Calculated properties

Co2NaRb3Br8 [P-3m1, No. 164]; r²SCAN+U+rVV10; separation of the two highest valence bands in the VBM spin channel 0.00 eV
InGd3S6 [Pnnm, No. 58]; r2SCAN meta-GGA; separation of the two highest valence bands in the VBM spin channel 0.00 eV